Q: What does DFT-r2SCAN give for substitutional silicon on an tantalum site in a-TaC (averaged over sites) (remark: a learned potential made the glass)?
A: The atoms-in-molecules (AIM) charge on Si is 1.52 e, the Bader volume of Si is 10.2 Å³, the atomic magnetic moment of Si is 0.0 μB and the nearest-neighbour distance from Si is 1.86 Å.

Q: What does r2SCAN+rVV10//rev-vdW-DF2 give for H<sub>2</sub> adsorbed on the Mo(110) surface precovered with 2.9 × 10^14 (CH<sub>3</sub>)<sub>3</sub>CN/cm² (A = 1.75 nm²) (remark: the same calculation in rev-vdW-DF2 missed its lab check on clean surfaces; an adsorbed state may be short-lived; it may split as it lands; the clean surface's cell may differ in width)?
A: The adsorption energy difference from the bare surface (positive if weaker) is 0.02 eV.